Task: estimate the r2SCAN+rVV10 result for antipolar orthorhombic (Pbca) Hf0.5Zr0.5O2 with Mg on 3.12% of the cation sites and compensating vacancies on 1.56% of the O sites (clamped to the polar phase's (001) plane at -1% biaxial strain, in its own lowest orientation, one quasi-random Zr16Hf15MgO63 cell).
Answer: mean Bader charge on Mg atoms 1.77 e, mean Bader charge on Hf atoms 2.72 e, mean Bader charge on Zr atoms 2.69 e and mean Bader charge on O atoms -1.36 e

Q: What does HSE06 on r2SCAN geometries give for a recoiling O atom in SiO2 (α-quartz structure, bonded to 2 Si, 180-atom cell at 0 K, kicked along [0.1 0.09 -0.19 1], 54° from pointing at a bonded neighbour, on a line that passes 1.3 Å from the Si atom 1.0 Å ahead, one trajectory after a recoil of 15.7 eV) (remark: not checked against measurements)?
A: The excess energy of the relaxed damaged cell over the undamaged cell is 8.07 eV.

Q: What does HSE06 on r2SCAN geometries give for an O atom (bonded to 2 In and 2 Zn; 2.98 Å from the defect) at interstitial H (charge -1; as a hydroxyl; nearest metals Zn at 2.7 Å, In at 2.8 Å, Ga at 2.8 Å, In at 3.0 Å and Zn at 3.1 Å) in amorphous InGaZnO4 of low density (5.24 g/cm³) (remark: such values missed their lab check; a learned potential made the glass; metals trap two of the electrons, and in HSE06 such forms are almost never as stable as charge +1; includes a lasting rearrangement of the glass)?
A: The nuclear quadrupole coupling constant C_Q of ¹⁷O is 3.22 MHz.

Q: What does rev-vdW-DF2//r2SCAN+rVV10 give for the reaction Hf(NMe2)2* + 2 F* → Hf vacancy + HfF2(NMe2)2(g) at a top Hf atom (originally bonded to 6 F) on HfF4(100) (1.52 nm² cell) (remark: not checked against measurements; a state may be metastable)?
A: The etch product desorption energy is 3.15 eV.

Task: estimate the PBE0-D3(BJ)//ωB97X-D3(BJ) result for ZrBr2⁺ formation from gas-phase ZrOBr2 (e⁻ + ZrOBr2 → ZrBr2⁺ + O + 2e⁻) (remark: not checked against measurements).
Answer: E_th (thermochemical, 0 K) 14.51 eV

Task: estimate the PBEsol + Landauer transport result for S at the Σ9 symmetric tilt GB in fcc Cu with boundary plane (114) and tilt axis [1-10] (dopant on Cu site, 0.92 dopant atoms/nm²) (remark: the same calculation in r2SCAN missed its lab check on pure metals' clean boundaries; a lower structure may exist; may not be converged).
Answer: RA_doped − RA_clean 0.111 fΩ m², area-normalized resistance 0.228 fΩ m², electron reflection coefficient R (mean) 20.6 % and Landauer conductance per unit area 0.9017 ×10¹⁵ S/m²

Q: What does harmonic transition-state theory on r2SCAN+rVV10//rev-vdW-DF2 give for Ti(N(CH3)2)Cl2* → TiCl2* + N(CH3)2* on the N/Ti-terminated TiN(100) surface (remark: the same calculation in rev-vdW-DF2 missed its lab check on barriers)?
A: The log10 k_f(200 °C) in s⁻¹ is -4.2, the log10 k_f(300 °C) in s⁻¹ is -1.2, the log10 k_f(400 °C) in s⁻¹ is 0.9 and the 300 °C reverse rate constant per site at unit coverages, log10(k/s⁻¹) is 5.5.

Q: What does HSE06-D3(BJ)//r2SCAN+rVV10 give for the reaction [C2H3O2]* + MoCl5 → Cl* + [C2H3O2]MoCl4 at a full inhibitor layer of acetic acid (bound by AcOH + NH2* → C2H3O2* + NH3; 4.3 per nm²), less one molecule per cell, on non-crystalline Si3N4 with 4.3 surface NH2 and 4.3 surface NH per square nanometer (lateral cell area: 1.16 nm²) (remark: not checked against measurements; its edge-sharing tetrahedra may be unusually reactive; one patch of a glass that a learned potential made; the slab has a lower form)?
A: The E_TS − E(separated reactants) is 0.99 eV, the activation energy E_a referenced to the adsorbed state is 2.31 eV and the ΔE_r for non-interacting reactants going to non-interacting products is -0.03 eV.